At the r2SCAN level, a Zn atom (neighbours O at 1.90, 1.99, 2.01 and 2.02 Å; nearest metal In at 2.97 Å; 4.32 Å from the defect) at an O vacancy (charge +1; the missing O was bonded to 1 In and 2 Zn; nearest metals In at 1.9 Å, Zn at 2.4 Å, Zn at 2.7 Å, Ga at 3.2 Å and Ga at 3.4 Å) in low-density amorphous InGaZnO4 (4.75 g/cm³) (remark: not checked against measurements; a learned potential made the glass; the isotropic part lacks core polarization; this form is never the stable one in HSE06) shows an isotropic ⁶⁷Zn hyperfine coupling constant of 23.2 MHz, a smallest-magnitude ⁶⁷Zn A-tensor principal component of 22.4 MHz, an intermediate-magnitude principal component of the zinc-67 hyperfine interaction of 22.7 MHz and a largest-magnitude ⁶⁷Zn A-tensor principal component of 24.5 MHz.

According to rev-vdW-DF2, the reaction TiHCpCl2* + H* → TiCpCl2* + H2* on Al-terminated γ-TiAl(110) (remark: this method missed its lab check; only an estimate, as no saddle converged) has an energy barrier measured from the isolated adsorbed reactants of 1.03 eV.

According to RPBE + transition-state theory with r2SCAN vibrations, Zr_Si-V_Si pair in dizirconium silicide in #140 (remark: the same calculation in r2SCAN missed its lab check on diffusion in compounds; a lower path may exist) has a log10 of the defect diffusivity in the basal plane in cm²/s at 300 °C of -43.0.

At the CCSD(T)//ωB97X-D3(BJ) level, the gas-phase dissociative electron attachment e⁻ + C2F6 → CF3⁻ + CF3 (parent molecule: hexafluoroethane) (remark: not checked against measurements) shows a minimum energy thermochemically required for the reaction at 0 K of 2.43 eV.

According to r2SCAN, an In atom (neighbours O at 2.10, 2.15, 2.25, 2.28 and 2.29 Å; H at 2.09 Å; nearest metal Zn at 3.14 Å; 2.09 Å from the defect) at an O vacancy holding two H (charge 0; as two H on metals; the missing O was bonded to 3 In and 1 Ga; nearest metals In at 2.2 Å, In at 2.2 Å, In at 2.2 Å, Ga at 2.3 Å and In at 3.1 Å) in amorphous In-Ga-Zn oxide (In:Ga:Zn = 4:1:1) (remark: not checked against measurements; a learned potential made the glass; with the core hole its sign may differ) has an initial-state ΔBE(In 1s) vs. the In mean in the defect-free film of 0.40 eV and an initial-state contribution to the In 1s binding energy shift, referenced to the same atom with no defect present of 0.46 eV.

At the PBE0-D3(BJ)//ωB97X-D3(BJ) level, gaseous c-C4H2F6 (name: 1,1,2,2,3,3-hexafluorocyclobutane) shows an ionisation energy (vertical) of 11.66 eV.

At the r2SCAN with HSE06 band edges level, a Mo_{i} center in bixbyite indium(III) oxide (remark: a lower state may be missing; an unsure finite-size correction) shows a zero-phonon line (ZPL) for hole capture at q = +3 of 1.43 eV, an E_rel (h⁺ capture at q = +3) of 0.90 eV, a mean phonon energy E_ph for capture of a hole by the +3 charge state of 57 meV, a lower limit of the Huang-Rhys parameter for hole capture at q = +3 of 15.7 and a classical nonradiative hole-trapping barrier (defect charge +3 before capture) of 0.08 eV.

At the HSE06-D3(BJ)//r2SCAN+rVV10 level, the etch step (*N)2(*NH)Si(OCH3) + HF(g) → (*N)2SiF(OCH3)···*NH2 (HF adding across the Si-N back bond (to *NH)) on β-Si3N4(0001) (NH2: 6.0 nm⁻², NH: 6.0 nm⁻²) (computational cell spanning 1.50 nm² in the surface plane) (remark: not checked against measurements) shows an adsorption energy E_ads before reaction (negative = exothermic) of -0.70 eV, a ΔE (separated reactants → product) of 0.49 eV and a reaction energy from separated reactants to product at the most favorable site found of 0.36 eV.